DFT results

Within EAM (force field), Ni2Pd3Au (space group Cmmm, No. 65) is found to have a θ_D from the mean sound velocity of 266.9 K. nickel germanide (space group P6/mmm, No. 191) was studied in DFT-PBEsol, where its theoretical density equals 7.901 g/cm3, its avg. NN distance r_NN equals 2.428 Å, its length of lattice vector a equals 4.949 Å, its unit-cell parameter c equals 3.905 Å and its mean Ni–neighbor distance (10 nearest neighbors) equals 2.452 Å. 3C-germanium carbide was studied in DFT-HSE06, where its direction-averaged hole mass m_h (harmonic mean) equals 0.330 m_e. SrYLuH8 (space group Pmm2, No. 25) (2 + 2 superlattice) was studied in DFT-r2SCAN, where its theoretical density equals 3.822 g/cm3, its avg. NN distance r_NN equals 2.209 Å, its length of lattice vector a equals 5.183 Å, its lattice constant b equals 5.814 Å, its unit-cell parameter c equals 10.37 Å and its mean Y–neighbor distance (8 nearest neighbors) equals 2.222 Å. La2ZnCdSi2 (space group Imm2) (1 + 1 superlattice) was studied in WC (remark: doubtful: it includes the strain energy of another functional's geometry), where its E_form equals -0.56 eV per atom. Within DFT-PBEsol, KTaO3 (space group Pm-3m) (remark: doubtful) is found to have a direction-averaged hole mass m_h (harmonic mean) of 1.452 m_e. Within DFT-HSE06, U2AsPS2 (space group P4/nmm, No. 129) (1 + 1 superlattice) (remark: doubtful: it includes the strain energy of another functional's geometry) is found to have an E_form of -1.53 eV per atom. Sc2MnFeCoAl (space group P2/m, No. 10) (2 + 2 superlattice) was studied in PET-OMat-S (machine-learned potential), where its E_form equals -0.33 eV per atom. ordered Co3Al0.5Ga0.5 (space group P4/mmm, No. 123) (1 + 1 superlattice) was studied in MACE-MPA-0 (machine-learned potential), where its bulk modulus K equals 173 GPa. ordered Zn0.5Cd0.5CN2 (space group R-3m, No. 166) (2 + 2 superlattice) was studied in HSE03, where its threshold energy for strong absorption (10 per micrometer) equals 4.991 eV, its reflectivity R(λ = 589 nm) equals 12.91 %, its n at 589 nm equals 2.121, its absorption index k at 589 nm equals 0.000, its n at 193 nm equals 2.151 and its absorption index k at 193 nm equals 1.199. BaCa2Mg (space group P4mm) was studied in DFT-HSE06, where its mean atomic volume equals 43.2 Å3/atom. Within DFT-r2SCAN, TaNb2Ge2 (space group P4/mbm) is found to have a mean atomic volume of 16.6 Å3/atom. Within MACE-MPA-0 (machine-learned potential), ordered Hf2CrZn0.5Cd0.5 (space group Pmmm, No. 47) (1 + 1 superlattice) is found to have a bulk modulus K of 109 GPa. YGe3 (space group Cmcm, No. 63) was studied in AM05 (remark: doubtful: it includes the strain energy of another functional's geometry), where its E_form equals -0.52 eV per atom. A 2D slab of PbAt2 (two layers, parallel, At over a deeper At) was studied in r2SCAN+rVV10+SOC, where its calculated minimum direct energy gap equals 0.934 eV. Within PET-OMAD-S (machine-learned potential), Au2InSn (space group P-3m1, No. 164) (2 + 2 superlattice) is found to have an E_form of -0.22 eV per atom. Within BEEF-vdW, ordered ScIr2Sn0.5Ge0.5 (space group P4/mmm, No. 123) (1 + 1 superlattice) (remark: doubtful: it includes the strain energy of another functional's geometry) is found to have an E_form of -0.67 eV per atom. Within DFT-HSE06, LaAgIn3 (space group I4mm, No. 107) is found to have a calculated E_gap of 0.00 eV. Ta4ReWMnCr (space group Pmm2, No. 25) (1 + 1 superlattice) was studied in PET-OMat-S (machine-learned potential), where its E_form equals -0.20 eV per atom. Within SCAN, CuAl5 (space group P4/mmm, No. 123) (remark: doubtful: it includes the strain energy of another functional's geometry) is found to have an E_form of -0.09 eV per atom. Within DFT-r2SCAN, MgAlY6C2 (space group P4/mmm) (1 + 1 superlattice) is found to have a near-Fermi-level density of states (DOS, window half-width ≈ 0.4 eV) of 0.628 states/eV per atom. Within MACE-MPA-0 (machine-learned potential), ordered GaAs0.25P0.25Sb0.5 (space group R-3m, No. 166) (2 + 2 superlattice) is found to have a Hill-averaged shear modulus G_H of 24.53 GPa, an E_Hill of 63.89 GPa, a single-crystal elastic constant C11 of 90.62 GPa, a single-crystal elastic constant C12 of 38.08 GPa, a single-crystal elastic constant C13 of 41.37 GPa and a single-crystal elastic constant C33 of 66.64 GPa. Within DFT-r2SCAN, TaRhCuPt3 (space group R3m, No. 160) is found to have a near-Fermi-level density of states (DOS, window half-width ≈ 0.4 eV) of 0.725 states/eV per atom. Within DFT (LDA), CaCdSi2O6 (space group P4/mmm, No. 123) (1 + 1 superlattice) (remark: doubtful: it includes the strain energy of another functional's geometry) is found to have an E_form of -2.75 eV per atom. CaLaCu2Si2Ge2 (space group Cm, No. 8) (2 + 2 superlattice) was studied in HISS, where its calculated E_gap equals 0.00 eV. Ti2TaMoCu2 (space group P4mm, No. 99) (1 + 1 superlattice) was studied in SevenNet-l3i5 (machine-learned potential), where its mean atomic volume equals 15.4 Å3/atom. Os4Al (space group I4/m, No. 87) was studied in DFT-r2SCAN, where its mean atomic volume equals 14.1 Å3/atom. NbAlCo4 (space group Pmma, No. 51) (2 + 2 superlattice) was studied in MS1, where its near-Fermi-level density of states (DOS, window half-width ≈ 0.4 eV) equals 0.518 states/eV per atom, its spin polarization near the Fermi level equals 12.53 % and its maximum local spin moment equals 1.059 μ_B. Mg2PN3 (space group Cmc21) was studied in PBEsol+D3(BJ) (remark: doubtful: it includes the strain energy of another functional's geometry), where its E_form equals -1.11 eV per atom. diniobium carbide (space group P-3m1, No. 164) was studied in SCAN+rVV10, where its E_form equals -0.59 eV per atom. Measurements on Nb2C (β) find a formation enthalpy of -195 kJ/mol (298.15 K). Within DFT-PBEsol, manganese telluride (space group Fm-3m, No. 225) (remark: not the ground state) is found to have a near-Fermi-level density of states (DOS, window half-width ≈ 0.4 eV) of 0.846 states/eV per atom, a spin polarization near the Fermi level of -44.42 % and a maximum local spin moment of 3.892 μ_B. Measurements on MnTe (NiAs type, P63/mmc) find an ordered moment of 5 μB (for Mn). Hf4GaSn (space group P4/mcc) (1 + 1 superlattice) was studied in DFT-r2SCAN (remark: doubtful: two programs disagree under PBEsol), where its absorption index k at 589 nm equals 2.039.